Calculated properties

the gas-phase reaction SnCl3(OiPr) → SnHCl3 + Me2CO was studied in CCSD(T)//PBE0-D3(BJ) (remark: not checked against measurements), where its heat of reaction at 298 K (ΔH, negative if exothermic) equals 76.0 kJ mol⁻¹.
the gas-phase reaction SiHMe(OEt)2 + NH3 → SiH(NH2)(OEt)2 + CH4 was studied in CCSD(T)//PBE0-D3(BJ), where its heat of reaction at 298 K (ΔH, negative if exothermic) equals -68.5 kJ mol⁻¹.